Computed values

Q: What does TASK give for B on Si's site with added H near the interface of pseudomorphic Si0.75Ge0.25 on Si(001) (at a depth of 3.4 Å in the Si from interface 1) (remark: one site in one model; a metastable level in HSE06; the passivant doesn't stay bonded at the defect; the same calculation in HSE06 missed its lab check)?
A: The thermodynamic charge transition level ε(-1/-2) referenced to the Si<sub>0.75</sub>Ge<sub>0.25</sub> valence band maximum is 0.35 eV.

Task: estimate the DFT-r2SCAN result for a Si vacancy near the interface of nitrided SiO2 on Si0.75Ge0.25(110) strained to Si (depth in Si<sub>0.75</sub>Ge<sub>0.25</sub> = 2.7 Å relative to interface 1, first-shell neighbours 2×Ge, 2×Si) (remark: one site in one model; a nearby site is lower; a lower state of another sort isn't counted; the defect moves or rebonds away from this site; includes a wider rearrangement of the stack; its rebonding leaves an atom further out short of a bond; the same calculation in HSE06 missed its lab check).
Answer: thermodynamic charge transition level ε(0/-1) referenced to the Si<sub>0.75</sub>Ge<sub>0.25</sub> valence band maximum 0.38 eV

Q: What does TASK give for an interstitial H defect in the near-interface region of a HfO<sub>2</sub>/SiO<sub>2</sub>/Si<sub>0.75</sub>Ge<sub>0.25</sub>(001) stack with the Si<sub>0.75</sub>Ge<sub>0.25</sub> strained to match Si (1.4 Å into amorphous SiO<sub>2</sub> from interface 1, the upper Si<sub>0.75</sub>Ge<sub>0.25</sub>(001) face against SiO<sub>2</sub>, bonded to 2 Si at charge +1 and to 1 Si at charge -1) (remark: one site in one model; its rebonding leaves an atom further out short of a bond; the same calculation in HSE06 missed its lab check)?
A: The thermodynamic charge transition level ε(0/-1) referenced to the Si<sub>0.75</sub>Ge<sub>0.25</sub> valence band maximum is 0.56 eV.